GGA-PBEsol predicts that TiMnRhGe (F-43m) (-1.6% biaxial strain in the (001) plane) has a volume of 12.8 Å³/atom.